Simulation summary

amorphous InGaZnO4 with a low mass density of 5.24 g cm⁻³, Ga atom (bonded to 4 O; 2.76 Å from the defect) at an O vacancy (charge +2; the missing O was bonded to 2 Ga and 1 Zn; nearest metals Zn at 1.7 Å, Ga at 2.6 Å, Ga at 2.8 Å, Ga at 3.6 Å and Ga at 3.7 Å); HSE06 on r²SCAN geometries (remark: such values missed their lab check; a learned potential made the glass; includes a lasting rearrangement of the glass); quadrupole coupling C_Q of ⁷¹Ga 16.9 MHz